Simulation summary

When the reaction Cu(iPr-amd)* → Cu* + iPr-amd* on Al-terminated θ-CuAl2(001) precovered with 16.4 H per nm² (1.83 nm² cell, iPr-amd: N,N'-diisopropylacetamidinate) is calculated with r2SCAN+rVV10//rev-vdW-DF2 (remark: the same calculation in rev-vdW-DF2 missed its lab check on clean surfaces' barriers; the surface itself rearranges; the layer rearranges into a higher form than its reference, and a lower one may exist; may include a further rebuilding of the surface; the barrier may be far too high, as the top wasn't joined to the reactant; any barrier to entering the layer is left out; no saddle, as the path falls straight to the products), the peak energy of the proposed reaction pathway with respect to the gaseous reactant is -3.51 eV. We ran RPBE//rev-vdW-DF2 on the reaction Ru(tmm)(CO)3* → Ru(CO)3* + tmm* on Ru(10-15) precovered with 8.9 NH per nm² (1.69 nm² cell, tmm: trimethylenemethane) (remark: no saddle, as the path falls straight to the products) and found that its peak energy of the proposed reaction pathway with respect to the gaseous reactant is 1.42 eV. When the reaction BH2OC(CH3)(CHC(CH3)(O))* → BHOC(CH3)(CHC(CH3)(O))* + H* on Ir(211) is calculated with r2SCAN+rVV10//rev-vdW-DF2 (remark: the same calculation in rev-vdW-DF2 missed its lab check; the path may not begin at the reactant's pose; no saddle, as the path falls straight to the products), the peak energy of the proposed reaction pathway with respect to the gaseous reactant is -3.14 eV. We ran r2SCAN+rVV10//rev-vdW-DF2 on cleavage of Al(CH3)2Cl* into Al(CH3)2* and Cl* on IrAl(110) with Al/Ir termination and 7.8 preadsorbed Cl per nm² (surface cell area 1.02 nm²) (remark: the same calculation in rev-vdW-DF2 missed its lab check on clean surfaces' barriers; the layer rearranges into a higher form than its reference, and a lower one may exist; no saddle was found on the path) and found that its peak energy of the proposed reaction pathway with respect to the gaseous reactant is 1.63 eV.